formula	case	method	remark	result
WO(C2H5)F3* → WOF3* + C2H5* on W(110)	-	harmonic transition-state theory on r²SCAN+rVV10//rev-vdW-DF2	the same calculation in rev-vdW-DF2 missed its lab check on barriers	log10 of the forward rate constant in s⁻¹ (200 °C) 6.5; log10 of the forward rate constant in s⁻¹ (300 °C) 7.7; log10 of the forward rate constant in s⁻¹ (400 °C) 8.6; log10 of the backward rate constant in s⁻¹ (300 °C, per site at unit coverages) -1.7
reaction Ru(CH2CHCHCH2)(PhEt)* → Ru(CH2CHCCH2)(PhEt)* + H* on Ru(10-15) precovered with 5.9 O per nm²	1.69 nm² cell, PhEt: ethylbenzene	harmonic transition-state theory on RPBE//rev-vdW-DF2	the layer rearranges into a higher form than its reference, and a lower one may exist; the search may have missed a lower arrangement of the layer; may be too fast, as any rise to the separated fragments isn't counted	log10 of the forward rate constant in s⁻¹ (200 °C) 2.2; log10 of the forward rate constant in s⁻¹ (300 °C) 4.1; log10 of the forward rate constant in s⁻¹ (400 °C) 5.4; log10 of the reaction probability per collision from the gas (300 °C, if the layer doesn't block it) -13.5
CH2CH2C(O)CHCCCH* → CH2CH2CO* + CHCCCH* on Ir(100)	-	harmonic transition-state theory on rev-vdW-DF2	this method missed its lab check on barriers; close to its periodic image, so may depend on the cell's size; the barrier may be too low, as DFT didn't follow the whole path	log10 of the forward rate constant in s⁻¹ (200 °C) 5.5; log10 of the forward rate constant in s⁻¹ (300 °C) 6.8; log10 of the forward rate constant in s⁻¹ (400 °C) 7.7; log10 of the backward rate constant in s⁻¹ (300 °C, per site at unit coverages) 1.6
reaction Ti(N(CH3)2)4* → Ti(CH3NCH2)(N(CH3)2)3* + H* on Si/Ti-terminated Ti5Si3(0001)	-	harmonic transition-state theory on RPBE//rev-vdW-DF2	the program warned about an electronic state	log10 of the forward rate constant in s⁻¹ (200 °C) 3.5; log10 of the forward rate constant in s⁻¹ (300 °C) 5.0; log10 of the forward rate constant in s⁻¹ (400 °C) 6.1; log10 of the backward rate constant in s⁻¹ (300 °C, per site at unit coverages) -3.6; log10 of the reaction probability per collision from the gas (300 °C) -14.5